Task: estimate the LAK ΔSCF on r2SCAN geometries result for an In atom (with a share of the trapped electrons; neighbours O at 2.12, 2.14 and 2.18 Å; nearest metal In at 2.90 Å; 3.11 Å from the defect) at interstitial H (charge -1; as a hydroxyl; nearest metals Ga at 2.5 Å, Ga at 2.6 Å, Zn at 2.6 Å, In at 2.7 Å and Ga at 2.8 Å) in a-InGaZnO₄ (cooling rate 270 K/ps) (remark: not checked against measurements; a learned potential made the glass; it may ionize in a larger cell; metals trap two of the electrons, and in HSE06 such forms are almost never as stable as charge +1; includes a lasting rearrangement of the glass; without the cell's charged background, about 0.2 eV higher per unit of positive charge).
Answer: In 3d binding energy relative to the average for indium in the defect-free film -0.57 eV

Task: estimate the r2SCAN+rVV10 result for Sn_Se point defect in suspended monolayer 1T-PtSe₂ (remark: such values missed their lab check).
Answer: ε(+/0) − Ev 0.19 eV, donor ionization energy (+/0) 1.38 eV, CTL (+1/0) w.r.t. vacuum -5.76 eV, acceptor ionization energy (0/-) 1.04 eV, Ec − ε(0/-) 0.53 eV and CTL (0/-1) w.r.t. vacuum -4.91 eV

Q: What does rev-vdW-DF2 give for AP-stacked bilayer SnS₂ along the sliding path from AbC AcB to AbC BaC (at +4% biaxial strain, sites lettered from the bottom, anions in capitals) (remark: not checked against measurements)?
A: The cell parameter a (kept at the isolated-layer value, including the applied strain) is 3.823 angstrom, the change in the electrostatic potential rise from the vacuum below to the vacuum above is -70.9 mV, the 2D ferroelectric polarization (half the magnitude of the out-of-plane dipole change per area on switching) is 0.314 pC/m, the single-layer 2D elastic constant C11 is 50.8 N/m and the single-layer 2D elastic constant C12 is 10.3 N/m.

Task: estimate the r2SCAN result for an O atom (bonded to 3 In; 1.69 Å from the defect) at interstitial H (charge -1; as a hydroxyl; nearest metals In at 2.2 Å, In at 2.4 Å, In at 2.5 Å, In at 3.0 Å and In at 3.4 Å) in amorphous form of In₂O₃ (remark: not checked against measurements; a learned potential made the glass; it may ionize in a larger cell; metals trap two of the electrons, and in HSE06 such forms are almost never as stable as charge +1; without the cell's charged background, about 0.2 eV higher per unit of positive charge; with the core hole its sign may differ).
Answer: initial-state contribution to the O 1s binding energy shift from the average over O atoms in the defect-free film -0.13 eV and O 1s binding energy shift in the initial-state approximation, relative to the same atom without the defect 0.04 eV

Task: estimate the r2SCAN+SOC + Boltzmann transport with a constant relaxation time result for Hf2Rh in Fd-3m (r2SCAN structure) (remark: the same calculation in r2SCAN missed its lab check on Hall coefficients for a constant mean free path; the mean Hall coefficient's sign depends on the scattering that is assumed; may not be converged).
Answer: ordinary low-field Hall coefficient RH at 295 K (negative for electrons) 3.66 ×10⁻¹⁰ m³/C

Q: What does harmonic transition-state theory on rev-vdW-DF2 give for CH₃CH₂CH₂CH* dissociation to CH₃CH₂CH₂C* + H* at the (0001) surface of ruthenium (remark: this method missed its lab check on barriers)?
A: The log10 of the forward rate constant in s⁻¹ at 200 °C is 13.0, the log10 of the forward rate constant in s⁻¹ at 300 °C is 13.1, the log10 of the forward rate constant in s⁻¹ at 400 °C is 13.1 and the log10 of the reverse reaction rate per site in s⁻¹ at unit coverages and 300 °C is 6.0.

Q: What does r2SCAN+rVV10 with HSE06 band edges give for interstitial Fe in 3R-MoS2 in R3m (in the growth that favours it most, with chemical potentials relative to the elements of 0 eV for Fe) (remark: a lower state may be missing; not checked against measurements)?
A: The formation energy at the VBM for charge state +2 is 0.49 eV, the formation energy at the VBM for charge state +1 is 0.59 eV, the formation energy at the VBM for charge state 0 is 1.72 eV, the formation energy at the VBM for charge state -1 is 2.98 eV, the formation energy at the VBM for charge state -2 is 4.32 eV and the midgap formation energy is 1.30 eV.

Task: estimate the rev-vdW-DF2 result for MoO₂Br* dissociation to MoOBr* + O* at the (111) surface of molybdenum.
Answer: length of the breaking Mo-O bond in the transition state 3.49 angstrom, ν‡ (magnitude of the imaginary frequency, fixed slab) 66 1/cm, transition-state net Bader charge of the adsorbate -1.96 e and ZPVE correction to the forward barrier height -0.02 eV

Task: estimate the a collision-limit estimate on CCSD(T)//PBE0-D3(BJ) result for the gas-phase reaction MgCl(NHtBu) → MgCl + NHtBu (remark: not checked against measurements).
Answer: maximum possible log10 k∞ at 200 °C, k∞ in s⁻¹ -17.7, maximum possible log10 k∞ at 300 °C, k∞ in s⁻¹ -11.3 and maximum possible log10 k∞ at 400 °C, k∞ in s⁻¹ -6.9

Q: What does r2SCAN+rVV10 give for the band of the bend of SiH bonded to three Si (mixed with the bend of SiH bonded to Ge and two Si; 4 modes per cell) at the reacting site after the step Cl* + H* → HCl(g) (at two bonded surface atoms (Si-Cl and Ge-H)) on H/Si(110) (H-capped everywhere but the reacting site) (1.3 nm² cell) (remark: the product may have lower forms)?
A: The intensity-weighted average harmonic wavenumber is 625 1/cm and the harmonic wavenumber after deuteration (H → D) is 467 1/cm.

Q: What does HSE06 give for the (F_O–Hᵢ) defect complex in α-alumina in R3̄c, no. 167 (charge +1, spin 1/2, about C1 symmetry, nucleus: F with 4 Al at 1.93 to 2.20 Å and 1 H at 2.01 Å, part of the defect, 2.01 Å from the atom with the most spin) (remark: this charge is never the stable one; in a test radical the isotropic part was over 25% off the all-electron value)?
A: The ¹⁹F hyperfine A-tensor eigenvalue with the smallest absolute value is 251 MHz, the intermediate-magnitude principal value of the ¹⁹F hyperfine tensor is 251 MHz, the largest-magnitude principal value of the ¹⁹F hyperfine tensor is 431 MHz and the core contribution to the ¹⁹F Fermi-contact hyperfine coupling is -34.7 MHz.

Q: What does rev-vdW-DF2//r2SCAN+rVV10 give for the etch step (*N)2SiF2 + FNO(g) → (*N)SiF3 + *N(NO) (FNO breaking the Si-N back bond; once the site has reacted with 1 HF) on amorphous Si3N4 with 4.3 F and 4.3 NH per nm² (at the Si that starts bonded to F at 1.58, F at 1.58, N at 1.72 and N at 1.74 Å, whose 1.72 Å bond breaks, 1.16 nm² cell) (remark: not checked against measurements; its edge-sharing tetrahedra may be unusually reactive; one patch of a glass that a learned potential made; one site of one small amorphous model; the surface is metastable, as it has a lower form)?
A: The reaction energy from separated reactants to product is -0.96 eV.

Q: What does r2SCAN+rVV10 give for a 2-atom Ir cluster on TiN(111), with a full layer of O in the places of the next N (lowest flat-lying form) (remark: an idealized termination)?
A: The d_min(Ir-Ir) in the cluster is 2.29 angstrom, the shortest distance to a surface O atom is 1.96 angstrom, the net atomic charge summed over the cluster, Bader method is 0.15 e, the μ_spin(cluster), Hirshfeld is 2.8 Bohr magnetons and the cluster/support interaction energy with the isolated cluster kept at its adsorbed geometry (positive for attraction) is 2.26 eV.

Task: estimate the scalar-relativistic r2SCAN result for the manganese–gold neutral-atom pair in isolation (lowest electronic state found).
Answer: highest occupied orbital eigenvalue εH at 2.2 Å -4.61 eV

Q: What does optB86b-vdW give for a 5-layer stack of H-MoTe2 in AbA CaC AbA CaC AbA stacking (sites lettered from the bottom, anions in capitals) (remark: not checked against measurements)?
A: The vdW gap d_vdW between layers 1 and 2 from the bottom (atomic plane to atomic plane) is 3.449 angstrom, the vdW gap d_vdW between layers 2 and 3 from the bottom (atomic plane to atomic plane) is 3.451 angstrom, the vdW gap d_vdW between layers 3 and 4 from the bottom (atomic plane to atomic plane) is 3.451 angstrom and the vdW gap d_vdW between layers 4 and 5 from the bottom (atomic plane to atomic plane) is 3.449 angstrom.

Task: estimate the harmonic transition-state theory on RPBE//rev-vdW-DF2 result for the reaction AlF* + H* → Al* + HF* on Al-terminated γ-TiAl(110) (remark: the saddle has no imaginary mode on a rigid slab).
Answer: log10 of the site-normalized forward rate constant in s⁻¹ at unit coverages, 200 °C -14.7, log10 of the site-normalized forward rate constant in s⁻¹ at unit coverages, 300 °C -9.7, log10 of the site-normalized forward rate constant in s⁻¹ at unit coverages, 400 °C -6.2 and log10 of the reverse reaction rate per site in s⁻¹ at unit coverages and 300 °C 10.0

Q: What does r2SCAN give for tetragonal (P42/nmc) HfO2 with Y on 6.25% of the cation sites and compensating vacancies on 1.56% of the O sites (clamped to the polar phase's (111) plane at -3% biaxial strain, in its own lowest orientation, one quasi-random Hf30Y2O63 cell) (remark: not checked against measurements; the tetragonal cell is distorted, and is tetragonal only on average)?
A: The pseudocubic lattice parameter, shortest axis is 5.125 angstrom, the intermediate axis length of the pseudocubic unit cell is 5.143 angstrom and the largest pseudocubic lattice parameter is 5.277 angstrom.

Q: What does ωB97M-V/SMD//B3LYP-D4 with 12 explicit outer waters and a learned potential's vibrations give for the aqueous conversion of [Ce(HO2)2(OH)(H2O)3] (capped trigonal prismatic, doublet, ligand bound by 2 O and 1 OH, protonated at O and coordinated O) to [Ce(HO2)2(OH)(H2O)4] (square antiprismatic, doublet, ligand bound by 2 O and 1 OH, protonated at O and coordinated O) (balanced by liquid water; ligand, in any protonation state: peroxide) (remark: not checked against measurements; unsure by about 10 kJ/mol)?
A: The standard-state Gibbs free energy change (25 °C) is 11.0 kJ mol⁻¹.

Task: estimate the rev-vdW-DF2 result for the surface dissociation step O₂(ad) → 2 O(ad) on iridium(111) with a pre-existing oxygen coverage of 9.7 atoms per nm² (1.03 nm² cell) (remark: this method missed its lab check on clean surfaces' barriers; the barrier may be too high, as the path starts above the reactants' lowest state; the layer rearranges into a higher form than its reference, and a lower one may exist; the search may have missed a lower arrangement of the layer; any barrier to entering the layer is left out).
Answer: ETS − E(gas-phase reactant) -0.15 eV

Q: What does PBEsol give for ZrO₂ with the monoclinic P21/c structure, Ba acceptors on 3.12% of the cation sublattice, O-site vacancies (1.56%) providing charge compensation (clamped to the polar phase's (001) plane at 0% biaxial strain, in its own lowest orientation, one quasi-random Zr31BaO63 cell) (remark: not checked against measurements)?
A: The average low-frequency dielectric constant at constant strain is 21.1, the static permittivity normal to the film at fixed strain, with its long axis along the film's normal and its twofold axis in the film's plane is 17.6, the orientationally averaged ε∞ is 5.31, the smallest principal component of the clamped static dielectric tensor is 17.3, the intermediate principal static κ at fixed strain is 22.8 and the greatest principal value of the static relative permittivity tensor at zero strain change is 23.0.

Task: estimate the RPBE result for the point defect Cu_Ni in MnP-type nickel monosilicide in Pnma, no. 62 (remark: not checked against measurements).
Answer: relaxation volume ΔV_rel 2.6 Å^3, slope of the defect formation energy versus biaxial strain in the (001) plane (tensile positive) -49 meV/% and strain derivative of the defect formation energy under uniaxial tension along [100] -2 meV/%

Task: estimate the PBE0-D3(BJ)//ωB97X-D3(BJ) result for the gas-phase dissociation PMe2(NHtBu) → PMe(NHtBu) + CH3 (remark: not checked against measurements).
Answer: 0 K bond dissociation energy 2.85 eV

Task: estimate the transition-state theory on ωB97M-V//r2SCAN+rVV10 with a CCSD(T) cluster correction result for the etch step (*O)SiF3 + HF(g) → *OH + SiF4(g) (HF breaking the last Si-O back bond; once the site has reacted with 2 HF) on amorphous SiO2 with 4.1 OH per nm² (at a site where one Si atom starts bonded to F at 1.57, F at 1.57, F at 1.57, O at 1.59 Å, 1.45 nm² cell) (remark: r2SCAN+rVV10 missed its lab check on barriers; one patch of a glass that a learned potential made; one site of one small amorphous model; the surface is metastable, as it has a lower form).
Answer: log10(rate/s⁻¹) per free site, from the gas at 1 Torr and 250 °C -5.8, log10(rate/s⁻¹) per free site, from the gas at 1 Torr and 600 °C -2.6, log10 of the rate coefficient in s⁻¹ for crossing the activation barrier from the adsorbed state, 25 °C -12.7, log10 of the rate coefficient in s⁻¹ for crossing the activation barrier from the adsorbed state, 250 °C -2.0 and log10 of the rate coefficient in s⁻¹ for crossing the activation barrier from the adsorbed state, 600 °C 3.8

Task: estimate the HSE06 result for Zn and Ti co-doped wurtzite AlN (12.5% and 12.5% of cation sites, respectively) (stress-free, one quasi-random Al36Zn6Ti6N48 cell, single domain) (remark: the same calculation in r2SCAN+rVV10 missed its lab check).
Answer: d33 8.1 pm/V, d31 -3.1 pm/V, d15 -2.3 pm/V and piezoelectric strain coefficient d33,f of a laterally clamped film, along c 5.68 pm/V